Computed values

Crystal  Symmetry  System  Functional  Remark  E_form [eV]
Ag2SnSbTe4  P2/m  neutral Sn-on-Sb antisite, 32-atom cell, from the pure elements  SOGGA  doubtful: it includes the strain energy of another functional's geometry  -0.37
InGaNAs  Pmm2  neutral V_N defect, 32 atoms per supercell, pure elements as reference  PET-OMAD-S (machine-learned potential)  -  -0.19
RuCu3Al6  P3m1  neutral Cu_i defect, 40 atoms per supercell, pure elements as reference  r²SCAN+rVV10+SOC  doubtful: it includes the strain energy of another functional's geometry  -0.46
Ni  -  neutral Ni_i defect, 27 atoms per supercell, pure elements as reference  DFT-r2SCAN  doubtful: two programs disagree under PBEsol  5.93